InSb (F-43m) with Y on 3.12% of the In sites (4.5×10²⁰ cm⁻³), periodic array of neutral dopants, at the undoped r2SCAN+rVV10 lattice, site symmetry -43m by DFT-r2SCAN (remark: not checked against measurements) → interatomic distance from Y averaged over its first nearest neighbors (1NN) 2.957 angstrom, displacement Δr of Y relative to the host lattice site 0.00 angstrom, mean bond distance between the atom to be replaced and its first neighbours in the perfect host crystal 2.824 angstrom